Calculated properties

| crystal | symmetry | case | theory | energy of cleavage [J/m²] |
|---|---|---|---|---|
| HfSn2S4Se2 | C2/m | sheet, 2 layers | PET-OMat-S+D3(BJ) (machine-learned potential) | 0.36 |
| Ag2BrI | #186 | ultrathin sheet, 1 ML | PET-OMAD-S+D3(BJ) (machine-learned potential) | 0.44 |